Simulation summary

formula & space group & theory & surface energy [J/m²] \\
\hline
(221) Mo6ZnSi surface & Pm-3 & r2SCAN meta-GGA & 3.06 \\